## Ge2Sn4Se5Te in P3m1, -1% equibiaxial strain in (11-20)
SevenNet-l3i5 (machine-learned potential) results
atomic volume: 27.3 A^3/atom

## Sn2ZrS3Se3 in P3m1, [11-20] axis strained uniaxially by +0.75%
r2SCAN+D3(BJ)-ATM results
E_strain: 0.485 meV per atom
stress along the uniaxial loading direction (positive for tension): 0.833 GPa